Simulation summary

Task: estimate the SCAN result for Al5 Ti1 in Amm2, No. 38.
Answer: density of states within about 0.2 eV of the Fermi level 0.528 states/eV per atom